optB88-vdW predicts that a neutral Cd-site vacancy in magnesium cadmium zinc sulfide MgCdZn2S4 [Amm2, orthorhombic] (32-atom host supercell, chemical potentials taken from the elemental phases) (remark: doubtful: it includes the strain energy of another functional's geometry) has a defect formation enthalpy ΔH_f of 3.6 eV.
LAK predicts that a neutral C interstitial in tantalum tungsten nitride TaW3N4 [C2, monoclinic] (24-atom host supercell, chemical potentials taken from the elemental phases) (remark: doubtful: it includes the strain energy of another functional's geometry) has a defect formation enthalpy ΔH_f of 3.8 eV.